First-principles data

Cu2SO4 [C2/c]
functional: r²SCAN
frequency of the strongest IR mode: 1051 cm⁻¹
intensity of the strongest infrared line: 1183 km/mol
IR intensity summed over all modes: 2985 km/mol
highest polar longitudinal optical phonon frequency: 1145 cm⁻¹

Sr2B2S5 [P1, #1]
functional: r2SCAN+rVV10 and r2SCAN
remark: signs depend on the cell's orientation
piezoelectric constant d21: -7.8 pC/N
piezoelectric constant d22: 2.8 pC/N
piezoelectric constant d23: 1.8 pC/N
piezoelectric constant d24: -6.1 pC/N
piezoelectric constant d25: -3.9 pC/N
piezoelectric constant d26: -3.4 pC/N

Li3Y(BO3)2 [P21/c, #14], 600 K
functional: r²SCAN
a-axis phonon thermal conductivity κph: 2.3 W/m-K
κ_lat (b axis): 1.7 W/m-K
c-axis lattice thermal conductivity: 1.9 W/m-K

La3AlVSe7 [P63, #173], 600 K
functional: r2SCAN+rVV10
a-axis phonon thermal conductivity κph: 0.68 W/m-K
κ_lat (b axis): 0.68 W/m-K
c-axis lattice thermal conductivity: 1.0 W/m-K